optB88-vdW run on Ga2AlAs3 [Imm2] (remark: doubtful: it includes the strain energy of another functional's geometry) finished: formation energy from the elements = -0.44 eV/atom
BLYP run on YScInN3 [P3m1] (remark: doubtful: it includes the strain energy of another functional's geometry) finished: formation energy from the elements = -1.25 eV/atom